* hexagonal perovskite NaBa₃Ru₂O₉: r2SCAN+DMFT at 600 K with no U on the anions, paramagnetic, from the conductivity under 0.5 eV plasma energy ħω_p from σ1(ω) below 0.5 eV in dynamical mean-field theory 2.03 eV
* α-TiO (C2/m): r2SCAN+DMFT at 600 K with no U on the anions, paramagnetic, from the conductivity under 0.5 eV plasma energy ħω_p from σ1(ω) below 0.5 eV in dynamical mean-field theory 2.55 eV
* HfTi₅N₅ (C2/m, No. 12): r2SCAN+DMFT at 600 K with no U on the anions, paramagnetic, from the conductivity under 0.5 eV plasma energy ħω_p from σ1(ω) below 0.5 eV in dynamical mean-field theory 4.60 eV
* Fe9Co7 (Pm-3m): r2SCAN+DMFT at 600 K with a fixed double counting, paramagnetic, from the conductivity under 0.5 eV plasma energy ħω_p from σ1(ω) below 0.5 eV in dynamical mean-field theory 5.23 eV
* Ti3O5 (C2/m): r2SCAN+DMFT at 600 K with no U on the anions, paramagnetic, from the conductivity under 0.5 eV plasma energy ħω_p from σ1(ω) below 0.5 eV in dynamical mean-field theory 1.66 eV
* TbMn₄Si₂ (Cmmm, No. 65): r2SCAN+DMFT at 600 K with a fixed double counting, paramagnetic, from the conductivity under 0.5 eV plasma energy ħω_p from σ1(ω) below 0.5 eV in dynamical mean-field theory 3.57 eV
* TiMo₃Mn₂B₄ (Amm2, No. 38): r2SCAN+DMFT at 600 K with a fixed double counting, paramagnetic, from the conductivity under 0.5 eV plasma energy ħω_p from σ1(ω) below 0.5 eV in dynamical mean-field theory 4.74 eV
* MgTi₂O₄ (R3m, No. 160), double counting: following, bands: pbesol, kelvin: 600, wavelength: 5000: PBEsol+DMFT at 600 K with no U on the anions, paramagnetic, from the conductivity under 0.5 eV plasma energy ħω_p from σ1(ω) below 0.5 eV in dynamical mean-field theory 2.56 eV
* TiFe7 (Im-3m), j: 1.0, double counting: fixed, bands: r2scan, kelvin: 600, wavelength: 5000: r2SCAN+DMFT at 600 K with J = 1 eV and a fixed double counting, paramagnetic, from the conductivity under 0.5 eV plasma energy ħω_p from σ1(ω) below 0.5 eV in dynamical mean-field theory 4.77 eV
* MnNi₃Ga (Cmmm, No. 65), double counting: fixed, bands: r2scan, kelvin: 600, wavelength: 5000: r2SCAN+DMFT at 600 K with a fixed double counting, paramagnetic, from the conductivity under 0.5 eV plasma energy ħω_p from σ1(ω) below 0.5 eV in dynamical mean-field theory 4.09 eV
* Fe₂TiAl (Fm3̄m, No. 225), double counting: fixed, kelvin: 600, wavelength: 532: r2SCAN+DMFT at 600 K with a fixed double counting, paramagnetic, from the conductivity under 0.5 eV plasma energy ħω_p from σ1(ω) below 0.5 eV in dynamical mean-field theory 3.44 eV
* L21 Co₂MnGa: r2SCAN+DMFT at 600 K with a fixed double counting, paramagnetic, from the conductivity under 0.5 eV plasma energy ħω_p from σ1(ω) below 0.5 eV in dynamical mean-field theory 3.16 eV
* TiRuO4 (Cmmm): r2SCAN+DMFT at 600 K with no U on the anions, paramagnetic, from the conductivity under 0.5 eV plasma energy ħω_p from σ1(ω) below 0.5 eV in dynamical mean-field theory 2.75 eV
* tetragonal Fe₃B (I4̄, No. 82): r2SCAN+DMFT at 600 K with a fixed double counting, paramagnetic, from the conductivity under 0.5 eV plasma energy ħω_p from σ1(ω) below 0.5 eV in dynamical mean-field theory 4.99 eV
* Mn₂Ge (P6₃/mmc, No. 194): r2SCAN+DMFT at 600 K with a fixed double counting, paramagnetic, from the conductivity under 0.5 eV plasma energy ħω_p from σ1(ω) below 0.5 eV in dynamical mean-field theory 3.47 eV
* BiFeO₄ (I4₁md, No. 109), double counting: following, bands: pbesol, kelvin: 600, wavelength: 633: PBEsol+DMFT at 600 K with a U on the anions, paramagnetic, from the conductivity under 0.5 eV (remark: as a metal, which may be false) plasma energy ħω_p from σ1(ω) below 0.5 eV in dynamical mean-field theory 0.72 eV